GGA-PBE gives MoWO6 (space group P4mm) a cell volume per atom of 14.4 Å³ per atom.